Computed values

Ba3SSeTe [P2/m] | DFT-PBEsol | B0 39 GPa
Pt5Rh4 [I4/mmm] | DFT-PBEsol | B0 292 GPa
CuLa8Sn2 [P-1] | PET-OMAD-S (machine-learned potential) | B0 45 GPa
B4PbS12SnSr2 [P-1] | SevenNet-l3i5+D3(BJ) (machine-learned potential) | B0 34 GPa
WMoC [Pca21] | PET-MAD-S 1.6 (machine-learned potential) | B0 295 GPa
Ge3Sc4Si [Cm] | MACE-MPA-0 (machine-learned potential) | B0 89 GPa
KMg2RbSb2 [P4mm] | DFT-PBEsol | B0 23 GPa
Ag4Au3 [Immm] | MACE-MPA-0 (machine-learned potential) | B0 100 GPa
Ru3Si2V [P4/mmm] | MACE-MPA-0 (machine-learned potential) | B0 279 GPa
GeYZr [P4/nmm] | DFT-PBEsol | B0 89 GPa
Mg6NiO8 [Fm-3m] | MACE-MPA-0+D3(BJ) (machine-learned potential) | B0 142 GPa
Ru5RhPt2 [P3m1] | DFT-PBEsol | B0 319 GPa
Ta2NbW3 [Cmmm] | DFT-PBEsol | B0 259 GPa
A15 SiW3 [Pm-3n] | PET-OMat-S (machine-learned potential) | B0 280 GPa
Ge2Nb2Ti [P4/mbm] | PET-MAD-S 1.6 (machine-learned potential) | B0 146 GPa
Ni6SiV [P4/mmm] | hybrid DFT (HSE06) | B0 235 GPa